Computed values

According to RPBE on rescaled r²SCAN geometries, a self-supporting film (orientation (0001), thickness 1.3 nm) of hexagonal tantalum mononitride [P-6m2] (thickness 9 atomic layers, two Ta-terminated surfaces, plus an ordered top-side Cl adlayer, areal density 6.7 at./nm²) (remark: not checked against measurements; the adsorbed atoms are so close that they probably repel and overlap) has an energy of adsorption per chlorine atom from 1/2 Cl2, negative when bound, neglecting zero-point vibrations of -2.85 eV.